Computed values

compound & case & functional & remark & adsorption energy relative to that on the clean surface (positive = destabilized) [eV] \\
\hline
MoOCl$_{4}$ on the (110) surface of molybdenum precovered with 5.3 chlorine atoms per nm² & supercell area of 1.12 nm² & optB88-vdW//rev-vdW-DF2 & the same calculation in rev-vdW-DF2 missed its lab check on clean surfaces; the layer rearranges into a higher form than its reference, and a lower one may exist; it may split as it lands; an adsorbed state may be short-lived & 1.50 \\
NH2 adsorbed on Ru(0001) precovered with 1.9 (Cp) per nm² & 1.59 nm² cell & optB88-vdW//rev-vdW-DF2 & the same calculation in rev-vdW-DF2 missed its lab check on clean surfaces; the clean surface's cell may differ in width & 0.11 \\